At the r2SCAN+rVV10 level, interstitial B (Bᵢ) in Ge₄Se₃S (P1̄, no. 2) (an ordered alloy) shows a distance from the B atom to its nearest neighbour, S (charge +3) of 1.89 Å, a distance from the B atom to its nearest neighbour, S (charge +1) of 1.90 Å, a distance from the B atom to its nearest neighbour, S (charge -1) of 1.77 Å, a distance from the B atom to its nearest neighbour, S (charge -2) of 1.81 Å and a distance from the B atom to its nearest neighbour, S (charge -3) of 1.83 Å.